Simulation summary

crystal; symmetry; case; functional; remark; result
rhombohedral AsNi2GaO6; No. 146; lattice fixed to that of SbNi2GaO6; MACE-MPA-0 (machine-learned potential); -; "shear modulus (Hill average) 35.81 GPa; Young's modulus (Hill average) 96.24 GPa; elastic constant C11 229.7 GPa; elastic constant C12 89.36 GPa; elastic constant C13 26.99 GPa; elastic constant C33 194.6 GPa"
rhombohedral EuOBr; No. 166; -; SevenNet-l3i5 (machine-learned potential); -; "shear modulus (Hill average) 9.98 GPa; Young's modulus (Hill average) 26.07 GPa; elastic constant C11 67.37 GPa; elastic constant C12 23.47 GPa; elastic constant C13 9.26 GPa; elastic constant C33 20.79 GPa"
triclinic Fe4Sb5O13; No. 2; -; MACE-MPA-0 (machine-learned potential); not the ground state; "shear modulus (Hill average) 21.99 GPa; Young's modulus (Hill average) 54.40 GPa; Poisson's ratio (Hill average) 0.237; longitudinal speed of sound in a polycrystal 3.563 km/s; transverse speed of sound in a polycrystal 2.092 km/s; elastic Debye temperature 276.1 K"
monoclinic NiAu2; No. 12; -; EAM (force field); -; "shear modulus (Hill average) 32.91 GPa; Young's modulus (Hill average) 92.13 GPa; Poisson's ratio (Hill average) 0.400; longitudinal speed of sound in a polycrystal 3.439 km/s; transverse speed of sound in a polycrystal 1.406 km/s; elastic Debye temperature 191.9 K"
monoclinic La2CoRu2Ni; No. 12; -; MACE-MPA-0 (machine-learned potential); -; "shear modulus (Hill average) 20.91 GPa; Young's modulus (Hill average) 59.07 GPa; Poisson's ratio (Hill average) 0.412; longitudinal speed of sound in a polycrystal 3.897 km/s; transverse speed of sound in a polycrystal 1.504 km/s; elastic Debye temperature 194.1 K"
trigonal BaHfV2O8; No. 164; -; r2SCAN meta-GGA; -; "shear modulus (Hill average) 32.05 GPa; Young's modulus (Hill average) 84.29 GPa; elastic constant C11 141.1 GPa; elastic constant C12 71.50 GPa; elastic constant C13 42.22 GPa"
Mg3Be4S3Te4; R3m; -; PET-OMat-S (machine-learned potential); -; "shear modulus (Hill average) 16.64 GPa; Young's modulus (Hill average) 44.98 GPa; elastic constant C11 73.68 GPa; elastic constant C12 39.40 GPa; elastic constant C13 28.45 GPa; elastic constant C33 120.2 GPa"
Pd4Ag5; Immm; on the lattice of Pd4Cu5; MACE-MPA-0 (machine-learned potential); -; "shear modulus (Hill average) 85.98 GPa; Young's modulus (Hill average) 238.3 GPa; Poisson's ratio (Hill average) 0.386; longitudinal speed of sound in a polycrystal 5.955 km/s; transverse speed of sound in a polycrystal 2.566 km/s; elastic Debye temperature 361.3 K"
rhombohedral CdCl2; No. 166; -; optB88-vdW; -; "shear modulus (Hill average) 10.71 GPa; Young's modulus (Hill average) 27.91 GPa; elastic constant C11 54.05 GPa; elastic constant C12 21.47 GPa; elastic constant C13 13.14 GPa"
tetragonal Fe4IrAl5; No. 123; -; PET-OMat-S (machine-learned potential); -; "shear modulus (Hill average) 94.64 GPa; Young's modulus (Hill average) 241.1 GPa; elastic constant C11 262.2 GPa; elastic constant C12 127.8 GPa; elastic constant C13 142.4 GPa; elastic constant C33 247.9 GPa"
cubic Ba2CdWO6; No. 225; lattice fixed to that of Ba2MnWO6; MACE-MPA-0 (machine-learned potential); -; "shear modulus (Hill average) 55.64 GPa; Young's modulus (Hill average) 147.1 GPa; elastic constant C11 227.3 GPa; elastic constant C12 93.04 GPa; elastic constant C44 49.08 GPa; Poisson's ratio (Hill average) 0.322"
Ta4TiCrFe2; P4/mmm; -; MACE-MPA-0 (machine-learned potential); -; "shear modulus (Hill average) 83.03 GPa; Young's modulus (Hill average) 221.9 GPa; elastic constant C11 357.6 GPa; elastic constant C12 142.3 GPa; elastic constant C13 170.7 GPa; elastic constant C33 352.5 GPa"